Compound, Symmetry, Case, Theory, Remark, Result
an isolated pair of neutral F and Te atoms, -, "lowest electronic state found, classical scattering by the repulsive part of the potential, by centre-of-mass energy", scalar-relativistic r2SCAN, not checked against measurements, diffusion cross section at 100 eV 3.24 Å²; diffusion cross section at 300 eV 1.98 Å²; diffusion cross section at 1000 eV 0.967 Å²; diffusion cross section at 3000 eV 0.450 Å²
gas-phase dissociation SiMe3(CH2tBu)⁺ → SiMe2(CH2tBu) + CH3⁺, -, -, ωB97M-V//ωB97X-D3(BJ), not checked against measurements, E_diss at 0 K 5.01 eV
bare Si0.5Ge0.5(100) in the p(2×2) buckled-dimer reconstruction, -, "reaction Ge2H6 → GeH2* + H* + GeH3* (in which further bonds part too), at a gas pressure of 10 Pa, in a 1.22 nm² simulation cell", transition-state theory on HSE06-D3(BJ)//r2SCAN+rVV10, r2SCAN+rVV10 missed its lab check on sticking probabilities; a lower path may exist; one random arrangement of the alloy; with estimated vibrations, log10 of the rate constant from the adsorbed state in s⁻¹ at 250 °C 5.8
amorphous InZnO_x (In/Zn = 1/1), -, "O atom (neighbours Zn at 1.99 Å (which has 4 O), In at 2.22 Å (5 O), In at 2.24 Å (6 O), In at 2.24 Å (6 O); 2.52 Å from the defect) with the most spin in its sphere at interstitial H (charge 0; as H on metal; nearest metals Zn at 1.7 Å, Zn at 1.8 Å, In at 2.4 Å, Zn at 3.2 Å and In at 3.3 Å)", r2SCAN meta-GGA, a learned potential made the glass; the structure isn't a minimum in HSE06; this form is never the stable one in HSE06, isotropic component of the ¹⁷O hyperfine tensor -29.2 MHz; smallest-magnitude principal value of the ¹⁷O hyperfine tensor -3.0 MHz; principal value of A(¹⁷O) with the second-largest magnitude -3.4 MHz; largest-magnitude ¹⁷O A-tensor principal component -81.3 MHz
aluminium (Al), "Fm-3m, No. 225", "Ti-H pair (Ti on Al's site and interstitial H), 108-site cell, d_pair = 4.32 Å, 1 host neighbor in common, CN(H–Al) = 4", r2SCAN meta-GGA, -, excess relaxation volume of the pair over the two separated defects combined 0.0 Å^3; maximum host-atom displacement 0.14 Å; net Bader charge of titanium 0.91 e; shortest Ti-Al interatomic distance 2.74 Å; displacement of Ti from the ideal lattice site 0.02 Å; net Bader charge of hydrogen -1.16 e
polar dissociation of an isolated PH2F molecule to PH2⁺ and F⁻ by electron impact, -, -, ωB97M-V//ωB97X-D3(BJ), not checked against measurements, thermochemical threshold at 0 K 11.14 eV
bare rutile TiO2(110), -, "etch step *TiBr + HBr(g) → *TiBr-Br + H (on 1 O) (HBr splitting its H-Br bond; once the site has reacted with 1 HBr), 1.15 nm² cell", r2SCAN+rVV10, not checked against measurements; sensitive to the slab's thickness, E_ads of the reactant prior to reaction (more negative = stronger binding) -0.35 eV
a-La2Si2O7, -, "reaction Si-O + H2O → Si-OH + H-O of one molecule with one Si-O bond, at one 1.59 Å bond picked as typical, with the attacked Si bonded to 4 O, and the leaving O to 1 Si and 2 La at angles of 95° and 119° to the bond, at the transition state", r2SCAN+rVV10, a learned potential made the glass; other bonds change too; the attacked bond doesn't fully break, imaginary frequency ωi of the unstable mode in an otherwise rigid glass 786 cm^-1; internuclear distance r between the attacked silicon and the leaving oxygen 1.70 Å; Si(attacked)–O(molecule) distance 1.93 Å; separation of the migrating hydrogen from the molecule-derived oxygen 1.35 Å; distance between the leaving O and the transferred H 1.12 Å